DFT results

Fe4Ni5 (I4/mmm, #139)
functional: r²SCAN
ε_2 at 0.5 eV excluding the intraband (Drude) term: 30
ε_2 at 0.75 eV excluding the intraband (Drude) term: 21
ε_2 at 1 eV excluding the intraband (Drude) term: 21
ε_2 at 1.25 eV excluding the intraband (Drude) term: 28
ε_2 at 1.5 eV excluding the intraband (Drude) term: 25
ε_2 at 2 eV excluding the intraband (Drude) term: 26

BiBr6NaRb2 (P21/c, #14)
functional: r²SCAN+rVV10
occupied Br 4p band center relative to the valence band maximum: -1.13 eV